RPBE against the same mixture relaxed again predicts that Co4Th7Ge2Si7 (Pm) (compare: mixture) has a RPBE reaction energy for formation from the competing phases of 26 meV/atom.